Calculated properties

We ran rSCAN on chalcopyrite CuInS2 [#122] (remark: doubtful: the gap is so narrow that the bands may be inverted) and found that its hole mass (harmonic mean over directions) is 0.160 m_e. Experiment gives CuInS2 (I-42d) a hole mass of 1.3 m_e (roquesite, Hall effect).
When HfGeSiO6 [#3] is calculated with SCAN (remark: doubtful), the hole mass (harmonic mean over directions) is 2.585 m_e.
We ran DFT (PBE) on Sn3SiO8 [#65] (+2% biaxial strain in the (100) plane) and found that its hole mass (harmonic mean over directions) is 1.642 m_e and its mean in-plane stress, positive in tension is 8.871 GPa.
We ran SCAN on TiGeO4 [Pnc2] (remark: doubtful) and found that its hole mass (harmonic mean over directions) is 1.931 m_e.
We ran DFT (r2SCAN) on calcite-type GaBO3 [#167] (+1.2% biaxial strain in the (0001) plane) (remark: doubtful) and found that its hole mass (harmonic mean over directions) is 1.467 m_e.
We ran GFN1-xTB (tight binding) on HfSi5N8 [Pm] and found that its hole mass (harmonic mean over directions) is 2.494 m_e.
We ran PBE+D3(BJ) on InGa2B2N5 [#119] and found that its hole mass (harmonic mean over directions) is 0.456 m_e.
When W2S3Te [Pmc21] (-1.2% uniaxial strain along [100]) is calculated with r2SCAN+rVV10, the hole mass (harmonic mean over directions) is 0.832 m_e.